Simulation summary

With r²SCAN+rVV10, we obtain for a C atom (in a molecule with no bond to the surface; bonded to H and 2 N; C-N 1.32 to 1.35 Å) of intact adsorbed 1,2,4-triazole on Si(100)-(2×1):H,OH with one of each on every dimer and all OH along the same edge of the row (surface coverage 0.85 nm⁻²) (remark: the surface is metastable, as it has a lower form) a r(C-H) of 1.08 Å and a height relative to the topmost heavy atom of the surface before adsorption of 2.1 Å. With r²SCAN+rVV10, we obtain for a C atom (bonded to 3 H and Al; C-Al 1.99 Å) of intact adsorbed AlMe3 on amorphous HfO₂ with 6.7 F atoms/nm² (surface coverage 0.84 nm⁻²) (remark: one small patch, and a learned potential made the glass; the surface is metastable, as it has a lower form) a r(C-H) of 1.10 Å and a height relative to the topmost heavy atom of the surface before adsorption of -0.7 Å. Calculations on a C atom (in CH3; bonded to 3 H, and to Ag of the surface) of the adsorbed product of the step AlMe3 → AlMe2* + Me* on pristine Ag(111) (surface coverage 0.87 nm⁻²) with r²SCAN+rVV10 (remark: the product may have lower forms) yield a r(C-H) of 1.09 Å, a C–Ag bond length to the surface of 2.18 Å and a height relative to the topmost heavy atom of the surface before adsorption of 2.3 Å. With r²SCAN+rVV10, we obtain for a C atom (bonded to 3 H and C; one of 4 alike) of intact adsorbed SiH3(NiPr2) on adsorbate-free Ge(100) with buckled Ge-Ge dimers in a p(2×2) arrangement (surface coverage 0.78 nm⁻²) a r(C-H) of 1.09 Å, a d(C–C) of 1.53 Å and a height relative to the topmost heavy atom of the surface before adsorption of 4.8 Å. Calculations on a C atom (bonded to H, 2 C and Ru; one of 6 alike) of intact adsorbed Ru(EtCp)2 on bare (0001)-oriented β-Si₃N₄ surface (surface coverage 0.67 nm⁻²) with r²SCAN+rVV10 (remark: the surface is metastable, as it has a lower form; partly dissociated, with a bond stretched by over 18%) yield a r(C-H) of 1.09 Å, a smallest bonded C–C distance of 1.45 Å, a length of the longest carbon–carbon bond of 1.56 Å, a r(C-Ru) of 2.17 Å and a height relative to the topmost heavy atom of the surface before adsorption of 2.1 Å. With r²SCAN+rVV10, we obtain for a C atom (in C5H14NOSn; bonded to H, 2 C and Sn) of the adsorbed product of the step O-Sn(iPr)(NMe2)2* + H2O → O-Sn(iPr)(NMe2)(OH)* + HNMe2 (earlier: Sn(iPr)(NMe2)3 binds at O-H and loses NMe2 as HNMe2) on hydroxylated wurtzite ZnO(0001) (5.6 bridging OH/nm²) (surface coverage 0.92 nm⁻²) (remark: the slab has an unscreened polarization field; the product may have lower forms) a r(C-H) of 1.09 Å, a smallest bonded C–C distance of 1.52 Å, a length of the longest carbon–carbon bond of 1.53 Å, a r(C-Sn) of 2.16 Å and a height relative to the topmost heavy atom of the surface before adsorption of 3.4 Å. With r²SCAN+rVV10, we obtain for a C atom (bonded to H, C and 2 Co, and to Ti of the surface) of intact adsorbed dicobalt hexacarbonyl tert-butylacetylene on clean (001) face of TiSi₂ in the C54 structure (surface coverage 0.64 nm⁻²) (remark: the thin slab distorts; the surface is metastable, as it has a lower form; partly dissociated, with a bond stretched by over 18%) a r(C-H) of 1.13 Å, a d(C–C) of 1.35 Å, a distance from C to its nearest bonded Co neighbour of 1.96 Å, a longest C–Co bond length of 1.98 Å, a C–Ti bond length to the surface of 2.04 Å and a height relative to the topmost heavy atom of the surface before adsorption of 2.0 Å. With r²SCAN+rVV10, we obtain for a C atom (in a molecule with no bond to the surface; bonded to 3 H and C; one of 2 alike) of intact adsorbed AlMe2(OiPr) on ruthenium (0001) bearing a complete H adlayer in the fcc positions (surface coverage 0.99 nm⁻²) (remark: at best metastable, as a reacted form is lower) a r(C-H) of 1.09 Å, a d(C–C) of 1.52 Å and a height relative to the topmost heavy atom of the surface before adsorption of 4.0 Å. Calculations on a C atom (bonded to 3 H and Si; one of 3 alike) of intact adsorbed SiMe3Cl on clean InP(110) (surface coverage 0.68 nm⁻²) with r²SCAN+rVV10 yield a r(C-H) of 1.09 Å, a r(C-Si) of 1.85 Å and a height relative to the topmost heavy atom of the surface before adsorption of 4.2 Å. With r²SCAN+rVV10, we obtain for a C atom (bonded to 3 H and Ga; one of 3 alike) of intact adsorbed GaMe3 on bare GaN(10-10) (coverage 1.01 per nm²) (remark: at best metastable, as a reacted form is lower) a r(C-H) of 1.10 Å, a r(C-Ga) of 2.03 Å and a height relative to the topmost heavy atom of the surface before adsorption of 2.2 Å. Calculations on a C atom (bonded to 3 H and C; one of 2 alike) of intact adsorbed Ru(EtCp)2 on clean Cu₂O(111) (surface coverage 0.81 nm⁻²) with r²SCAN+rVV10 (remark: another termination may be more stable; the surface is metastable, as it has a lower form) yield a r(C-H) of 1.09 Å, a d(C–C) of 1.52 Å and a height relative to the topmost heavy atom of the surface before adsorption of 2.4 Å. With r²SCAN+rVV10, we obtain for a C atom (in C3H8AlO2; bonded to H, O and 2 C) of the adsorbed product of the step O-AlMe(OiPr)* + H2O → O-Al(OH)(OiPr)* + CH4 (earlier: AlMe2(OiPr) monomer binds at O-H and loses Me as CH4) on hydroxylated hexagonal La₂O₃(0001) (10.0 OH/nm²) (surface coverage 0.83 nm⁻²) (remark: one of several forms of this termination; the surface is metastable, as it has a lower form; the product may have lower forms) a r(C-H) of 1.10 Å, a r(C-O) of 1.43 Å, a d(C–C) of 1.52 Å and a height relative to the topmost heavy atom of the surface before adsorption of 2.4 Å. Calculations on a C atom (bonded to 3 H and C) of intact adsorbed RuCpEt(CO)2 on pristine Cu(111) (surface coverage 1.14 nm⁻²) with r²SCAN+rVV10 yield a r(C-H) of 1.10 Å, a d(C–C) of 1.51 Å and a height relative to the topmost heavy atom of the surface before adsorption of 3.1 Å. Calculations on a surface C atom (bonded to H and 3 Si; level with the adsorbate-free surface's top heavy atom) beside reacted HBr (split into Br (on Si) and H (on C)) on bare 4H-SiC(11-20) (surface coverage 0.93 nm⁻²) with r²SCAN+rVV10 (remark: other products may be lower) yield a r(C-H) of 1.09 Å, a distance from C to its nearest bonded Si neighbour of 1.82 Å and a longest C–Si bond length of 1.98 Å. With r²SCAN+rVV10, we obtain for a C atom (in C6H16NSi; bonded to H, N and 2 C; C-N 1.51 Å, C-C 1.52 to 1.53 Å) of reacted SiH3(NiPr2) (split into C6H16NSi (on Ga and O) and H (on Ga)) on bare (010)-oriented β-Ga₂O₃ surface (surface coverage 0.73 nm⁻²) (remark: the surface is metastable, as it has a lower form; other products may be lower) a r(C-H) of 1.09 Å and a height relative to the topmost heavy atom of the surface before adsorption of 2.4 Å. With r²SCAN+rVV10, we obtain for a C atom (bonded to 2 H, C and Si) of intact adsorbed (3-aminopropyl)triethoxysilane on amorphous SiO₂ with 4.1 F atoms/nm² (surface coverage 0.69 nm⁻²) (remark: one small patch, and a learned potential made the glass; the surface is metastable, as it has a lower form) a r(C-H) of 1.09 Å, a d(C–C) of 1.54 Å, a r(C-Si) of 1.85 Å and a height relative to the topmost heavy atom of the surface before adsorption of -1.0 Å. Calculations on a C atom (in C3H5O2; bonded to 3 H and C) of reacted EtCOOH (split into C3H5O2 (on Zr) and H (on O)) on clean (-111) face of ZrO₂ in the monoclinic phase (surface coverage 0.75 nm⁻²) with r²SCAN+rVV10 (remark: other products may be lower) yield a r(C-H) of 1.09 Å, a d(C–C) of 1.52 Å and a height relative to the topmost heavy atom of the surface before adsorption of 2.9 Å. With r²SCAN+rVV10, we obtain for a C atom (bonded to 3 H and S) of intact adsorbed MeSH on distorted, bare (100) slab of cubic TaN (surface coverage 0.65 nm⁻²) (remark: the thin slab distorts; the surface is metastable, as it has a lower form) a r(C-H) of 1.09 Å, a r(C-S) of 1.81 Å and a height relative to the topmost heavy atom of the surface before adsorption of 2.6 Å. With r²SCAN+rVV10, we obtain for a C atom (in C5H13O2Si; bonded to 3 H and O; one of 2 alike) of reacted Si(nPr)(OMe)3 (split into C5H13O2Si (on W) and CH3O (on W)) on bare W(110) (coverage 0.67 per nm²) (remark: other products may be lower) a r(C-H) of 1.09 Å, a r(C-O) of 1.43 Å and a height relative to the topmost heavy atom of the surface before adsorption of 3.2 Å.